First-principles data

According to PBE+D3(BJ), a neutral H interstitial in PtSSe (P3m1) (24-atom cell, from the pure elements) has a ΔEf of 0.68 eV.
According to MACE-MPA-0 (machine-learned potential), a neutral S-on-Se antisite (next to 1 Cd and 3 Zn) in Cd3S4Se2Zn3 (P3m1, #156) (vs. pure elements, 36 atoms/cell) has a ΔEf of -0.07 eV.
At the PET-OMat-S (machine-learned potential) level, a neutral Se-on-Ni antisite in NiAsSe (P213) (24-atom cell, from the pure elements) shows a ΔEf of 2.09 eV.
At the DFT-PBEsol level, a neutral Pd-on-Zn antisite in PbPdRuZn (P4mm, #99) (vs. pure elements, 32 atoms/cell) shows a ΔEf of 0.68 eV.
At the rev-vdW-DF2 level, a neutral missing Te atom (site 3 of 6) in Mo3Se2Te6W (P3m1, #156) (vs. pure elements, 36 atoms/cell) shows a ΔEf of 2.57 eV.
According to DFT-PBEsol, a neutral missing Se atom (site 1 of 3) in Mo2SSe3 (P3m1, #156) (vs. pure elements, 24 atoms/cell) (remark: doubtful: it includes the strain energy of another functional's geometry) has a ΔEf of 2.97 eV.
According to DFT (LDA), a neutral In vacancy in CuAu-ordered InAlAs2 (P-4m2) (under -2.4% of biaxial strain in the (001) plane, 32-atom cell, from the pure elements) (remark: doubtful: it includes the strain energy of another functional's geometry) has a ΔEf of 3.10 eV.
At the rev-vdW-DF2 level, a neutral Se vacancy (site 3 of 4) in a sheet of GeSb2Se4 (28-atom cell, from the pure elements) (remark: doubtful) shows a ΔEf of 1.67 eV.